Relaxed structures from a DFT study of the reaction Mg-O-H* + ZrCl4 → Mg-O-ZrCl3* + HCl (next cycle's ligand exchange; following O-H* + MgCp2 → O-Mg(C5H5)* + CpH and then O-Mg(C5H5)* + H2O → O-Mg(OH)* + CpH; the grafted Mg is bonded to two O and one OH of the surface) on α-cristobalite SiO2(101) with 4.9 single silanols per nm²

They can include metastable forms, forms that only their symmetry keeps from distorting, and reference structures, such as a clean host or a free molecule. Many lattices were held, and may come from another functional. Learned potentials proposed many of the starting structures, and made any amorphous part.

A slab (4 Cl, 16 H, 1 Mg, 65 O, 32 Si and 1 Zr atoms), relaxed in r2SCAN+rVV10 with the first 40 atoms held:
119
Lattice="12.8567 0 0 -2.0524 12.6918 0 0 0 27.5" pbc="T T F"
H 7.08 2.814 6
H 3.353 5.987 6
H -0.375 9.16 6
H 8.755 12.333 6
H 1.73 0.184 6.474
H 10.859 3.357 6.474
H 7.132 6.53 6.474
H 3.405 9.703 6.474
O 5.86 1.102 7.332
O 2.133 4.275 7.332
O 11.262 7.448 7.332
O 7.535 10.621 7.332
Si 6.589 2.542 7.355
Si 2.862 5.715 7.355
Si -0.866 8.888 7.355
Si 8.264 12.061 7.355
Si 2.254 0.294 7.843
O 9.266 0.518 7.774
Si 11.383 3.467 7.843
O 5.539 3.691 7.774
Si 7.656 6.64 7.843
O 1.812 6.864 7.774
Si 3.929 9.813 7.843
O 10.942 10.037 7.774
O 0 2.816 7.898
O 9.129 5.989 7.898
O 5.402 9.162 7.898
O 1.675 12.335 7.898
Si 5.232 0.017 8.345
O 2.383 1.84 8.29
Si 1.505 3.19 8.345
O 11.512 5.013 8.29
Si 10.634 6.363 8.345
O 7.785 8.186 8.29
Si 6.907 9.536 8.345
O 4.058 11.358 8.29
O 7.806 2.577 8.414
O 4.078 5.75 8.414
O 0.351 8.923 8.414
O 9.48 12.096 8.414
Si 9.102 1.72 8.841
Si 5.379 4.895 8.847
Si 10.781 11.24 8.849
O 10.408 2.669 8.868
O 6.681 5.849 8.867
Si 1.649 8.063 8.865
O 2.952 9.023 8.864
O -0.77 12.195 8.864
O 5.329 0.627 9.835
O 10.628 6.994 9.831
O 6.889 10.178 9.835
O 1.557 3.785 9.853
O 8.849 1.117 10.316
O 5.189 4.3 10.335
O 10.575 10.678 10.339
O 1.466 7.494 10.366
Si 4.56 0.39 11.212
O -0.014 2.193 11.22
O 5.46 8.474 11.228
O 1.755 11.67 11.25
Si 0.862 3.55 11.293
O 9.21 5.354 11.306
Si 9.999 6.771 11.303
Si 6.254 9.878 11.287
O 3.578 1.632 11.478
O -0.081 4.805 11.635
O 8.999 7.988 11.661
O 5.206 11.071 11.696
Si 9.392 1.331 11.821
Si 5.694 4.504 11.859
Si 1.939 7.701 11.911
Si 11.077 10.913 11.863
O 10.832 0.638 11.992
O 7.153 3.858 12.084
O 3.411 7.072 12.129
O -0.323 10.263 12.056
O 9.545 2.888 12.188
O -1.644 12.485 12.224
Si 12.345 1.115 12.328
O 5.797 6.059 12.255
O 2.049 9.269 12.273
O 5.676 0.424 12.442
Si 8.694 4.255 12.385
O 11.189 6.78 12.392
Si 4.958 7.435 12.383
O 7.399 9.895 12.417
Si 1.204 10.637 12.409
O 1.995 3.435 12.472
Si 3.397 2.684 12.699
Si 5.027 12.27 12.737
O 8.316 0.588 12.797
O 4.635 3.705 12.796
Si -0.36 5.918 12.789
Si 8.784 9.135 12.794
O 9.993 10.196 12.808
O 0.908 6.913 12.87
O 12.455 1.85 13.768
O 5.197 8.118 13.832
O 1.44 11.353 13.834
O 8.828 4.806 13.896
O 3.485 1.77 14.079
H 9.712 4.997 14.236
O -0.731 5.176 14.184
Mg 4.73 0.111 14.348
H -0.409 4.277 14.32
H 6.048 7.987 14.267
O 8.568 8.504 14.267
O 4.573 11.826 14.256
H -0.041 1.308 14.497
H 2.664 1.448 14.547
H 4.625 10.927 14.617
H 9.326 8.522 14.864
Cl -0.876 9.277 15.213
Cl 1.367 0.188 15.624
Cl 2.68 9.208 15.772
Zr 0.869 10.787 15.933
O 2.297 12.362 16.151
H 4.375 0.103 17.007
Cl 0.536 10.788 18.275

A slab (4 Cl, 16 H, 1 Mg, 65 O, 32 Si and 1 Zr atoms), relaxed in r2SCAN+rVV10 with the first 40 atoms held:
119
Lattice="12.8567 0 0 -2.0524 12.6918 0 0 0 27.5" pbc="T T F"
H 7.08 2.814 6
H 3.353 5.987 6
H -0.375 9.16 6
H 8.755 12.333 6
H 1.73 0.184 6.474
H 10.859 3.357 6.474
H 7.132 6.53 6.474
H 3.405 9.703 6.474
O 5.86 1.102 7.332
O 2.133 4.275 7.332
O 11.262 7.448 7.332
O 7.535 10.621 7.332
Si 6.589 2.542 7.355
Si 2.862 5.715 7.355
Si -0.866 8.888 7.355
Si 8.264 12.061 7.355
Si 2.254 0.295 7.843
O 9.267 0.518 7.773
Si 11.383 3.467 7.843
O 5.539 3.691 7.773
Si 7.656 6.64 7.843
O 1.812 6.864 7.773
Si 3.929 9.813 7.843
O 10.941 10.037 7.773
O 0 2.816 7.898
O 9.129 5.989 7.898
O 5.402 9.162 7.898
O 1.675 12.335 7.898
Si 5.232 0.017 8.345
O 2.383 1.84 8.29
Si 1.505 3.19 8.345
O 11.512 5.013 8.29
Si 10.634 6.363 8.345
O 7.785 8.186 8.29
Si 6.907 9.536 8.345
O 4.058 11.358 8.29
O 7.806 2.577 8.414
O 4.078 5.75 8.414
O 0.351 8.923 8.414
O 9.481 12.096 8.414
Si 9.103 1.72 8.838
Si 10.782 11.24 8.846
O 10.408 2.67 8.866
Si 5.379 4.895 8.853
O 6.682 5.848 8.864
Si 1.644 8.062 8.857
O 2.952 9.017 8.867
O -0.77 12.196 8.863
O 5.338 0.621 9.837
O 10.634 6.991 9.832
O 6.899 10.157 9.846
O 1.567 3.785 9.853
O 8.859 1.111 10.311
O 1.396 7.484 10.342
O 10.588 10.67 10.335
O 5.193 4.328 10.355
Si 4.58 0.359 11.216
O 0 2.181 11.208
O 1.796 11.628 11.246
Si 0.877 3.535 11.292
O 9.209 5.361 11.311
Si 10.008 6.773 11.306
O 5.512 8.439 11.257
Si 6.29 9.851 11.311
O 3.579 1.584 11.49
O -0.074 4.78 11.644
O 9.026 8 11.668
O 5.239 11.05 11.708
Si 9.409 1.337 11.812
Si 5.687 4.515 11.889
Si 1.917 7.656 11.869
Si -1.758 10.907 11.853
O 10.848 0.641 11.987
O 3.383 6.994 11.986
O -0.3 10.252 12.041
O 7.153 3.88 12.1
O 9.549 2.895 12.17
O -1.617 12.481 12.208
Si 12.365 1.104 12.316
O 5.747 6.056 12.346
O 2.065 9.215 12.261
O 5.693 0.392 12.449
Si 8.7 4.262 12.392
O 11.202 6.762 12.392
Si 4.89 7.431 12.375
O 7.43 9.885 12.445
Si 1.233 10.592 12.394
O 2.007 3.404 12.473
Si 3.406 2.646 12.704
Si 5.06 12.262 12.731
O 8.337 0.591 12.789
O 4.643 3.662 12.802
Si -0.357 5.893 12.794
Si 8.821 9.129 12.823
O 10.02 10.209 12.81
O 0.919 6.882 12.871
O 12.487 1.837 13.759
O 4.997 8.216 13.781
O 1.482 11.283 13.832
O 8.85 4.788 13.906
O 3.492 1.723 14.085
H 9.73 5.006 14.24
O -0.717 5.155 14.193
H -0.416 4.245 14.312
O 8.696 8.497 14.297
O 4.61 11.832 14.257
Mg 4.755 0.056 14.355
H 4.269 8.2 14.42
H -0.054 1.279 14.493
H 2.668 1.394 14.531
H 4.856 11.005 14.69
H 9.479 8.566 14.856
Cl -0.815 9.147 15.149
Cl 1.355 0.045 15.595
Cl 2.683 9.059 15.802
Zr 0.867 10.704 15.895
O 2.316 12.256 16.145
H 2.405 12.624 17.026
Cl 0.549 10.667 18.237

A slab (4 Cl, 16 H, 1 Mg, 65 O, 32 Si and 1 Zr atoms), relaxed in r2SCAN+rVV10 with the first 40 atoms held:
119
Lattice="12.8567 0 0 -2.0524 12.6918 0 0 0 27.5" pbc="T T F"
H 7.08 2.814 6
H 3.353 5.987 6
H -0.375 9.16 6
H 8.755 12.333 6
H 1.73 0.184 6.474
H 10.859 3.357 6.474
H 7.132 6.53 6.474
H 3.405 9.703 6.474
O 5.86 1.102 7.332
O 2.133 4.275 7.332
O 11.262 7.448 7.332
O 7.535 10.621 7.332
Si 6.589 2.542 7.355
Si 2.862 5.715 7.355
Si -0.866 8.888 7.355
Si 8.264 12.061 7.355
Si 2.254 0.295 7.843
O 9.267 0.518 7.773
Si 11.383 3.467 7.843
O 5.539 3.691 7.773
Si 7.656 6.64 7.843
O 1.812 6.864 7.773
Si 3.929 9.813 7.843
O 10.941 10.037 7.773
O 0 2.816 7.898
O 9.129 5.989 7.898
O 5.402 9.162 7.898
O 1.675 12.335 7.898
Si 5.232 0.017 8.345
O 2.383 1.84 8.29
Si 1.505 3.19 8.345
O 11.512 5.013 8.29
Si 10.634 6.363 8.345
O 7.785 8.186 8.29
Si 6.907 9.536 8.345
O 4.058 11.358 8.29
O 7.806 2.577 8.414
O 4.078 5.75 8.414
O 0.351 8.923 8.414
O 9.481 12.096 8.414
Si 9.103 1.721 8.842
Si 5.379 4.894 8.846
O 10.409 2.67 8.866
O 6.68 5.849 8.866
Si 1.648 8.065 8.858
O 2.953 9.021 8.865
Si 10.78 11.236 8.855
O -0.772 12.194 8.864
O 5.334 0.645 9.827
O 10.639 6.998 9.827
O 6.872 10.183 9.833
O 1.55 3.784 9.853
O 8.868 1.126 10.324
O 5.186 4.292 10.331
O 10.586 10.664 10.348
O 1.446 7.495 10.354
Si 4.581 0.379 11.207
O 0.014 2.166 11.238
O 1.816 11.637 11.226
Si 0.862 3.54 11.295
O 9.227 5.35 11.296
Si 10.011 6.771 11.298
O 5.518 8.472 11.285
Si 6.288 9.891 11.31
O 3.564 1.593 11.493
O -0.099 4.775 11.646
O 9.004 7.982 11.649
O 5.225 11.066 11.746
Si 9.41 1.345 11.83
Si 5.708 4.49 11.851
Si 1.948 7.677 11.888
Si -1.755 10.872 11.874
O 10.844 0.644 12.014
O -0.272 10.269 12.043
O 7.169 3.846 12.061
O 3.421 7.035 12.061
O 9.568 2.901 12.202
O -1.646 12.445 12.24
Si 12.366 1.087 12.342
O 5.804 6.042 12.251
O 2.082 9.237 12.285
O 5.698 0.438 12.431
Si 8.703 4.262 12.38
O 11.205 6.777 12.383
Si 4.955 7.412 12.384
O 7.471 9.954 12.395
Si 1.258 10.623 12.397
O 2.01 3.447 12.462
Si 3.4 2.678 12.686
O 8.33 0.611 12.805
O 4.656 3.672 12.787
Si -0.355 5.907 12.789
Si 8.804 9.112 12.807
O 10.069 10.111 12.841
Si 5.047 12.288 12.763
O 0.937 6.874 12.852
O 12.521 1.813 13.787
O 1.532 11.363 13.808
O 8.794 4.831 13.886
O 5.223 8.032 13.853
O 3.468 1.783 14.087
H 9.653 5.095 14.239
O -0.714 5.192 14.198
Mg 4.769 0.171 14.338
O 8.631 8.469 14.272
O 4.605 11.91 14.299
H -0.384 4.3 14.354
H 4.485 8.289 14.431
H -0.079 1.235 14.525
H 2.645 1.449 14.513
H 7.768 8.108 14.503
H 4.518 11.02 14.698
Cl -0.4 9.008 15.087
Cl -0.731 12.596 15.622
Cl 3.144 9.436 15.713
Zr 0.995 10.76 15.888
O 2.312 12.428 16.133
H 4.509 0.068 17.02
Cl 0.773 10.561 18.23

A slab (4 Cl, 16 H, 1 Mg, 65 O, 32 Si and 1 Zr atoms), relaxed in r2SCAN+rVV10 with the first 40 atoms held:
119
Lattice="12.8567 0 0 -2.0524 12.6918 0 0 0 27.5" pbc="T T F"
H 7.08 2.814 6
H 3.353 5.987 6
H -0.375 9.16 6
H 8.755 12.333 6
H 1.73 0.184 6.474
H 10.859 3.357 6.474
H 7.132 6.53 6.474
H 3.405 9.703 6.474
O 5.86 1.102 7.332
O 2.133 4.275 7.332
O 11.262 7.448 7.332
O 7.535 10.621 7.332
Si 6.589 2.542 7.355
Si 2.862 5.715 7.355
Si -0.866 8.888 7.355
Si 8.264 12.061 7.355
Si 2.254 0.295 7.843
O 9.267 0.518 7.773
Si 11.383 3.467 7.843
O 5.539 3.691 7.773
Si 7.656 6.64 7.843
O 1.812 6.864 7.773
Si 3.929 9.813 7.843
O 10.941 10.037 7.773
O 0 2.816 7.898
O 9.129 5.989 7.898
O 5.402 9.162 7.898
O 1.675 12.335 7.898
Si 5.232 0.017 8.345
O 2.383 1.84 8.29
Si 1.505 3.19 8.345
O 11.512 5.013 8.29
Si 10.634 6.363 8.345
O 7.785 8.186 8.29
Si 6.907 9.536 8.345
O 4.058 11.358 8.29
O 7.806 2.577 8.414
O 4.078 5.75 8.414
O 0.351 8.923 8.414
O 9.481 12.096 8.414
Si 9.102 1.72 8.84
Si 5.379 4.894 8.847
Si 10.781 11.24 8.848
O 10.407 2.67 8.867
O 6.681 5.85 8.866
Si 1.649 8.063 8.864
O 2.952 9.023 8.864
O -0.771 12.195 8.864
O 5.328 0.63 9.834
O 10.629 6.994 9.831
O 6.889 10.178 9.834
O 1.555 3.785 9.854
O 8.85 1.116 10.316
O 5.192 4.298 10.336
O 10.575 10.673 10.337
O 1.461 7.491 10.362
Si 4.559 0.391 11.212
O -0.017 2.195 11.223
O 5.457 8.476 11.225
O 1.754 11.67 11.243
Si 0.861 3.55 11.295
O 9.207 5.356 11.304
Si 9.999 6.772 11.302
Si 6.252 9.879 11.285
O 3.575 1.63 11.482
O -0.078 4.806 11.638
O 9.001 7.991 11.66
O 5.206 11.074 11.692
Si 9.393 1.333 11.821
Si 5.695 4.503 11.862
Si 1.939 7.701 11.905
Si 11.076 10.911 11.86
O 10.831 0.637 11.992
O -0.322 10.26 12.049
O 7.154 3.861 12.094
O 3.41 7.069 12.119
O 9.547 2.89 12.184
O -1.643 12.483 12.217
Si 12.345 1.112 12.328
O 5.795 6.059 12.254
O 2.053 9.27 12.261
O 5.673 0.422 12.443
Si 8.697 4.257 12.387
O 11.187 6.778 12.393
Si 4.955 7.435 12.378
O 7.397 9.896 12.416
Si 1.205 10.635 12.4
O 1.994 3.434 12.474
Si 3.396 2.683 12.703
Si 5.027 12.272 12.734
O 8.314 0.592 12.795
O 4.633 3.704 12.797
Si -0.359 5.922 12.789
Si 8.782 9.137 12.793
O 9.992 10.198 12.807
O 0.908 6.92 12.869
O 12.46 1.841 13.77
O 5.191 8.122 13.825
O 1.44 11.347 13.827
O 8.843 4.808 13.896
O 3.483 1.767 14.083
H 9.731 4.985 14.234
O -0.726 5.185 14.188
H -0.385 4.295 14.336
H 6.031 7.972 14.275
O 8.563 8.506 14.266
O 4.574 11.821 14.252
Mg 4.727 0.101 14.352
H -0.043 1.294 14.498
H 2.661 1.441 14.545
H 4.645 10.925 14.615
H 9.325 8.501 14.857
Cl -0.872 9.241 15.187
Cl 1.361 0.154 15.617
Cl 2.677 9.181 15.744
Zr 0.865 10.757 15.915
O 2.294 12.333 16.15
H 4.385 0.052 17.015
Cl 0.533 10.733 18.257

A slab (4 Cl, 16 H, 1 Mg, 65 O, 32 Si and 1 Zr atoms), relaxed in r2SCAN+rVV10 with the first 40 atoms held:
119
Lattice="12.8567 0 0 -2.0524 12.6918 0 0 0 27.5" pbc="T T F"
H 7.08 2.814 6
H 3.353 5.987 6
H -0.375 9.16 6
H 8.755 12.333 6
H 1.73 0.184 6.474
H 10.859 3.357 6.474
H 7.132 6.53 6.474
H 3.405 9.703 6.474
O 5.86 1.102 7.332
O 2.133 4.275 7.332
O 11.262 7.448 7.332
O 7.535 10.621 7.332
Si 6.589 2.542 7.355
Si 2.862 5.715 7.355
Si -0.866 8.888 7.355
Si 8.264 12.061 7.355
Si 2.254 0.294 7.843
O 9.266 0.518 7.774
Si 11.383 3.467 7.843
O 5.539 3.691 7.774
Si 7.656 6.64 7.843
O 1.812 6.864 7.774
Si 3.929 9.813 7.843
O 10.942 10.037 7.774
O 0 2.816 7.898
O 9.129 5.989 7.898
O 5.402 9.162 7.898
O 1.675 12.335 7.898
Si 5.232 0.017 8.345
O 2.383 1.84 8.29
Si 1.505 3.19 8.345
O 11.512 5.013 8.29
Si 10.634 6.363 8.345
O 7.785 8.186 8.29
Si 6.907 9.536 8.345
O 4.058 11.358 8.29
O 7.806 2.577 8.414
O 4.078 5.75 8.414
O 0.351 8.923 8.414
O 9.48 12.096 8.414
Si 9.108 1.721 8.833
O 10.406 2.68 8.868
Si 5.379 4.894 8.851
O 6.683 5.846 8.868
Si 1.653 8.069 8.86
O 2.96 9.019 8.862
Si 10.778 11.235 8.855
O -0.779 12.197 8.864
O 5.309 0.65 9.83
O 1.494 3.794 9.85
O 10.634 6.974 9.839
O 6.907 10.192 9.823
O 8.913 1.09 10.299
O 10.567 10.648 10.342
O 5.185 4.318 10.352
O 1.479 7.518 10.366
O 1.7 11.634 11.086
Si 4.533 0.335 11.203
O 5.569 8.443 11.237
O 0.004 2.204 11.337
Si 0.835 3.594 11.313
Si 10.009 6.791 11.313
Si 6.279 9.894 11.274
O 9.175 5.402 11.378
O 3.565 1.589 11.53
O 9.013 8.022 11.629
O -0.115 4.84 11.672
O 5.193 11.042 11.663
Si 9.388 1.326 11.82
Si 5.69 4.491 11.879
Si 1.971 7.773 11.897
Si 11.094 10.864 11.863
O 10.821 0.646 12.106
O 7.152 3.844 12.107
O 3.441 7.131 12.114
O -0.31 10.219 12.063
O 9.547 2.893 12.152
O -1.656 12.444 12.199
O 5.78 6.037 12.319
O 2.086 9.329 12.279
O 5.634 0.304 12.432
Si 12.356 1.077 12.385
O 2.032 3.537 12.416
Si 8.698 4.245 12.394
O 11.19 6.81 12.41
Si 4.99 7.45 12.394
O 7.441 9.987 12.389
Si 1.215 10.706 12.379
O 8.251 0.613 12.72
Si 3.37 2.7 12.685
Si 5.005 12.242 12.714
O 4.666 3.646 12.824
Si -0.324 5.991 12.812
Si 8.771 9.147 12.773
O 0.94 6.984 12.855
O 10.04 10.138 12.859
O 1.433 11.537 13.693
O 5.21 8.166 13.838
O -0.271 1.704 13.872
O 8.96 4.782 13.907
O 3.222 1.866 14.12
H 6.102 8.132 14.214
O 8.39 8.472 14.201
O -0.485 5.361 14.29
O 4.853 11.692 14.263
H 2.296 1.722 14.37
H 4.966 10.745 14.437
Mg 4.5 0.209 14.508
H 6.316 2.197 14.456
H 11.544 4.904 14.47
H 11.987 1.44 14.578
H 8.883 4.108 14.601
H 9.027 7.902 14.641
O 6.013 1.448 14.98
Cl 9.078 1.878 15.5
Zr 7.232 0.505 16.38
Cl 2.925 12.072 16.73
Cl 6.457 11.247 16.858
Cl 7.079 1.661 18.398

A slab (3 Cl, 15 H, 1 Mg, 65 O, 32 Si and 1 Zr atoms), relaxed in r2SCAN+rVV10 with the first 40 atoms held:
117
Lattice="12.8567 0 0 -2.0524 12.6918 0 0 0 27.5" pbc="T T F"
H 7.08 2.814 6
H 3.353 5.987 6
H -0.375 9.16 6
H 8.755 12.333 6
H 1.73 0.184 6.474
H 10.859 3.357 6.474
H 7.132 6.53 6.474
H 3.405 9.703 6.474
O 5.86 1.102 7.332
O 2.133 4.275 7.332
O 11.262 7.448 7.332
O 7.535 10.621 7.332
Si 6.589 2.542 7.355
Si 2.862 5.715 7.355
Si -0.866 8.888 7.355
Si 8.264 12.061 7.355
Si 2.254 0.295 7.843
O 9.267 0.518 7.773
Si 11.383 3.467 7.843
O 5.539 3.691 7.773
Si 7.656 6.64 7.843
O 1.812 6.864 7.773
Si 3.929 9.813 7.843
O 10.941 10.037 7.773
O 0 2.816 7.898
O 9.129 5.989 7.898
O 5.402 9.162 7.898
O 1.675 12.335 7.898
Si 5.232 0.017 8.345
O 2.383 1.84 8.29
Si 1.505 3.19 8.345
O 11.512 5.013 8.29
Si 10.634 6.363 8.345
O 7.785 8.186 8.29
Si 6.907 9.536 8.345
O 4.058 11.358 8.29
O 7.806 2.577 8.414
O 4.078 5.75 8.414
O 0.351 8.923 8.414
O 9.481 12.096 8.414
Si 9.103 1.721 8.848
Si 5.378 4.898 8.838
O 10.41 2.669 8.868
O 6.683 5.846 8.867
Si 1.651 8.066 8.857
O 2.956 9.02 8.863
Si 10.778 11.236 8.859
O -0.775 12.193 8.865
O 5.302 0.637 9.838
O 10.675 6.974 9.837
O 6.919 10.188 9.823
O 1.531 3.766 9.859
O 8.861 1.159 10.343
O 5.148 4.319 10.323
O 1.471 7.482 10.349
O 10.558 10.677 10.358
O 1.734 11.616 11.148
Si 4.544 0.332 11.219
O 5.515 8.456 11.202
O 0.04 2.128 11.295
Si 0.874 3.52 11.314
O 9.255 5.29 11.269
Si 10.046 6.707 11.297
Si 6.278 9.878 11.264
O 3.554 1.56 11.557
O 9.006 7.901 11.625
O 5.216 11.051 11.647
O -0.105 4.748 11.662
Si 5.685 4.512 11.832
Si 9.36 1.326 11.871
Si 1.955 7.713 11.883
Si 11.067 10.828 11.894
O 10.809 0.647 12.045
O 7.14 3.838 11.986
O 3.431 7.079 12.101
O -0.32 10.211 12.057
O 9.492 2.867 12.333
O 5.817 6.06 12.261
O 2.07 9.269 12.259
O -1.721 12.388 12.337
O 5.659 0.355 12.446
Si 12.338 1.062 12.378
Si 8.659 4.257 12.361
O 11.201 6.711 12.421
Si 4.975 7.44 12.357
O 7.442 9.903 12.383
Si 1.213 10.647 12.397
O 2.033 3.463 12.457
Si 3.416 2.683 12.706
Si 4.999 12.214 12.729
O 8.287 0.538 12.806
O 4.641 3.724 12.781
Si -0.31 5.885 12.81
O 0.922 6.925 12.838
Si 8.759 9.031 12.758
O 10.025 10.029 12.847
O 12.472 1.819 13.818
O 8.779 5.021 13.79
O 5.201 8.154 13.806
O 1.443 11.395 13.758
O 3.477 1.826 14.12
H 6.104 8.114 14.154
O 8.385 8.319 14.174
O 4.594 11.629 14.208
H -0.578 4.246 14.294
O -0.447 5.2 14.265
H 8.78 7.454 14.342
Mg 4.638 0.007 14.444
H 4.733 10.692 14.398
H 12.437 1.282 14.614
H 8.596 4.489 14.579
H 3.595 2.386 14.912
Cl 8.13 2.645 15.866
O 5.274 0.794 16.064
Cl 4.446 3.96 16.38
Zr 6.006 2.22 16.922
Cl 6.186 1.782 19.234

A slab (3 Cl, 15 H, 1 Mg, 65 O, 32 Si and 1 Zr atoms), relaxed in r2SCAN+rVV10 with the first 40 atoms held:
117
Lattice="12.8567 0 0 -2.0524 12.6918 0 0 0 27.5" pbc="T T F"
H 7.08 2.814 6
H 3.353 5.987 6
H -0.375 9.16 6
H 8.755 12.333 6
H 1.73 0.184 6.474
H 10.859 3.357 6.474
H 7.132 6.53 6.474
H 3.405 9.703 6.474
O 5.86 1.102 7.332
O 2.133 4.275 7.332
O 11.262 7.448 7.332
O 7.535 10.621 7.332
Si 6.589 2.542 7.355
Si 2.862 5.715 7.355
Si -0.866 8.888 7.355
Si 8.264 12.061 7.355
Si 2.254 0.295 7.843
O 9.267 0.518 7.773
Si 11.383 3.467 7.843
O 5.539 3.691 7.773
Si 7.656 6.64 7.843
O 1.812 6.864 7.773
Si 3.929 9.813 7.843
O 10.941 10.037 7.773
O 0 2.816 7.898
O 9.129 5.989 7.898
O 5.402 9.162 7.898
O 1.675 12.335 7.898
Si 5.232 0.017 8.345
O 2.383 1.84 8.29
Si 1.505 3.19 8.345
O 11.512 5.013 8.29
Si 10.634 6.363 8.345
O 7.785 8.186 8.29
Si 6.907 9.536 8.345
O 4.058 11.358 8.29
O 7.806 2.577 8.414
O 4.078 5.75 8.414
O 0.351 8.923 8.414
O 9.481 12.096 8.414
Si 9.102 1.721 8.846
Si 5.378 4.898 8.839
O 10.411 2.668 8.868
O 6.684 5.846 8.867
Si 1.651 8.066 8.857
O 2.956 9.02 8.862
Si 10.779 11.236 8.862
O -0.775 12.194 8.864
O 5.296 0.634 9.839
O 10.669 6.972 9.838
O 6.931 10.185 9.821
O 1.527 3.758 9.864
O 8.85 1.159 10.338
O 5.151 4.327 10.328
O 1.466 7.489 10.351
O 10.569 10.682 10.364
Si 4.537 0.326 11.219
O 5.513 8.445 11.184
O 1.719 11.614 11.155
O 0.037 2.119 11.306
Si 0.864 3.512 11.317
O 9.27 5.27 11.271
Si 10.042 6.698 11.299
Si 6.277 9.866 11.253
O 3.553 1.558 11.562
O 8.996 7.888 11.629
O 5.206 11.038 11.612
O -0.11 4.747 11.659
Si 5.675 4.52 11.842
Si 9.341 1.32 11.868
Si 1.946 7.718 11.886
Si 11.058 10.838 11.908
O 10.787 0.635 12.038
O 7.127 3.842 12.009
O 3.424 7.085 12.099
O -0.327 10.229 12.097
O 9.471 2.858 12.337
O 5.808 6.067 12.278
O 2.059 9.272 12.272
O 5.656 0.335 12.443
Si 12.307 1.067 12.389
Si 8.651 4.255 12.369
O 11.197 6.708 12.423
Si 4.967 7.448 12.352
O 7.428 9.891 12.382
Si 1.211 10.656 12.418
O -1.744 12.396 12.355
O 2.018 3.449 12.466
Si 3.409 2.683 12.707
Si 4.995 12.184 12.712
O 8.267 0.523 12.79
O 4.619 3.739 12.782
Si -0.314 5.882 12.81
O 0.918 6.923 12.838
Si 8.749 9.023 12.759
O 10.011 10.025 12.843
O 12.398 1.843 13.821
O 8.776 5.025 13.792
O 5.185 8.187 13.791
O 1.474 11.409 13.773
O 3.491 1.828 14.124
H 6.084 8.143 14.152
O 8.374 8.318 14.177
O 4.61 11.555 14.178
H -0.627 4.252 14.293
O -0.438 5.196 14.265
H 4.689 10.596 14.291
Mg 4.697 0.028 14.41
H 8.786 7.463 14.356
H 8.231 4.706 14.528
H 12 1.42 14.588
H 3.765 2.344 14.895
O 5.557 1.045 15.79
Cl 9.017 1.501 15.872
Cl 6.382 4.309 15.851
Zr 6.826 2.072 16.62
Cl 6.571 1.882 18.956

A slab (3 Cl, 15 H, 1 Mg, 65 O, 32 Si and 1 Zr atoms), relaxed in r2SCAN+rVV10 with the first 40 atoms held:
117
Lattice="12.8567 0 0 -2.0524 12.6918 0 0 0 27.5" pbc="T T F"
H 7.08 2.814 6
H 3.353 5.987 6
H -0.375 9.16 6
H 8.755 12.333 6
H 1.73 0.184 6.474
H 10.859 3.357 6.474
H 7.132 6.53 6.474
H 3.405 9.703 6.474
O 5.86 1.102 7.332
O 2.133 4.275 7.332
O 11.262 7.448 7.332
O 7.535 10.621 7.332
Si 6.589 2.542 7.355
Si 2.862 5.715 7.355
Si -0.866 8.888 7.355
Si 8.264 12.061 7.355
Si 2.254 0.295 7.843
O 9.267 0.518 7.773
Si 11.383 3.467 7.843
O 5.539 3.691 7.773
Si 7.656 6.64 7.843
O 1.812 6.864 7.773
Si 3.929 9.813 7.843
O 10.941 10.037 7.773
O 0 2.816 7.898
O 9.129 5.989 7.898
O 5.402 9.162 7.898
O 1.675 12.335 7.898
Si 5.232 0.017 8.345
O 2.383 1.84 8.29
Si 1.505 3.19 8.345
O 11.512 5.013 8.29
Si 10.634 6.363 8.345
O 7.785 8.186 8.29
Si 6.907 9.536 8.345
O 4.058 11.358 8.29
O 7.806 2.577 8.414
O 4.078 5.75 8.414
O 0.351 8.923 8.414
O 9.481 12.096 8.414
Si 9.103 1.722 8.845
Si 5.376 4.896 8.836
O 10.411 2.67 8.868
O 6.682 5.845 8.868
Si 1.651 8.065 8.859
O 2.955 9.02 8.861
Si 10.778 11.236 8.859
O -0.776 12.194 8.865
O 5.302 0.646 9.831
O 10.682 6.986 9.831
O 6.901 10.183 9.83
O 1.536 3.768 9.86
O 8.87 1.164 10.344
O 5.148 4.289 10.311
O 1.478 7.478 10.35
O 10.558 10.677 10.358
O 1.735 11.615 11.131
Si 4.542 0.332 11.208
O 9.254 5.308 11.248
O 0.06 2.135 11.307
Si 0.889 3.528 11.32
Si 10.049 6.722 11.289
O 5.507 8.489 11.261
Si 6.284 9.902 11.292
O 3.554 1.563 11.551
O 9.014 7.917 11.619
O -0.092 4.753 11.67
O 5.252 11.095 11.695
Si 5.701 4.501 11.811
Si 9.387 1.352 11.863
Si 1.969 7.712 11.884
Si 11.081 10.826 11.89
O 10.828 0.658 12.041
O 7.157 3.824 11.966
O -0.308 10.204 12.042
O 3.438 7.064 12.103
O 5.836 6.054 12.199
O 2.084 9.27 12.248
O 9.53 2.897 12.308
Si 8.669 4.27 12.338
O -1.703 12.386 12.331
O 5.655 0.357 12.429
Si 12.359 1.061 12.381
O 11.204 6.716 12.414
Si 4.983 7.422 12.376
O 7.466 9.924 12.391
Si 1.224 10.646 12.384
O 2.052 3.472 12.463
Si 3.435 2.688 12.699
Si 5.016 12.278 12.75
O 8.311 0.596 12.821
O 4.662 3.725 12.784
Si -0.306 5.898 12.809
O 0.928 6.935 12.84
Si 8.774 9.04 12.762
O 10.046 10.031 12.852
O 1.442 11.408 13.74
O 12.491 1.804 13.829
O 8.778 5.038 13.765
O 5.198 8.024 13.863
O 3.506 1.814 14.107
H 6.109 8.084 14.183
O 8.407 8.323 14.176
O 4.57 11.793 14.25
H -0.609 4.271 14.299
O -0.451 5.221 14.269
H 8.803 7.458 14.339
Mg 4.645 0.002 14.444
H 12.451 1.257 14.619
H 8.541 4.535 14.556
H 3.685 2.297 14.925
H 5.175 11.53 14.964
Cl 7.882 2.862 15.994
O 5.153 0.834 16.109
Zr 6.626 1.168 17.136
Cl 5.891 11.849 17.102
Cl 5.95 1.843 19.291
